Simulation summary

compound & space group & functional & result \\
\hline
Ca2HoTaO6 & P2_1/c, monoclinic & r²SCAN & Δa/a (%) per 1% ΔV/V 0.36; Δb/b (%) per 1% ΔV/V 0.27; percent change in lattice parameter c per 1% change in volume 0.35 \\
PrPtAl & Pnma, orthorhombic & r²SCAN & Δa/a (%) per 1% ΔV/V 0.31; Δb/b (%) per 1% ΔV/V 0.33; percent change in lattice parameter c per 1% change in volume 0.36 \\
ScSb3Te6 & R-3m, rhombohedral & r²SCAN+rVV10 & Δa/a (%) per 1% ΔV/V 0.17; percent change in lattice parameter c per 1% change in volume 0.66 \\
trimanganese carbide (Mn3C) & Pnma, orthorhombic & r²SCAN & Δa/a (%) per 1% ΔV/V 0.29; Δb/b (%) per 1% ΔV/V 0.41; percent change in lattice parameter c per 1% change in volume 0.30 \\